GdY3O4F4 (space group Cm)
functional: DFT (PBEsol)
heat of formation: -3.9 eV atom⁻¹

Ta2Se3 (space group P21/m), -1.2% biaxial strain in the (100) plane
functional: hybrid DFT (HSE06)
cell volume per atom: 20 Å^3/atom

Sc2HfAu2 (space group P-3m1)
functional: DFT (PBEsol)
cell volume per atom: 21 Å^3/atom

TiNbCu3Al (space group Amm2), on the lattice of TiNbRu3Al
functional: HSE12s
electronic density of states near the Fermi level (within about 0.2 eV): 0.434 states/eV per atom